Simulation summary

DFT (r2SCAN) gives monoclinic Pt₈PdRu₂ [C2/m] an avg. Bader charge (Ru) of 0.48 e, an avg. Bader charge (Pd) of 0.14 e and an avg. Bader charge (Pt) of -0.14 e.
DFT (r2SCAN) gives orthorhombic Fe₄YSi [Cmmm] an avg. Bader charge (Y) of 1.67 e, an avg. Bader charge (Fe) of -0.23 e and an avg. Bader charge (Si) of -0.75 e.
r2SCAN+U+rVV10 gives triclinic Fe₂MgCsCl₈ [P1̄] an avg. Bader charge (Cs) of 0.89 e, an avg. Bader charge (Mg) of 1.74 e, an avg. Bader charge (Fe) of 1.47 e and an avg. Bader charge (Cl) of -0.70 e.
DFT (r2SCAN) predicts that sainfeldite (Ca₅(HAsO₄)₂(AsO₄)₂·4H₂O) has an avg. Bader charge (Ca) of 1.65 e, an avg. Bader charge (H) of 0.63 e, an avg. Bader charge (As) of 2.83 e and an avg. Bader charge (O) of -1.30 e.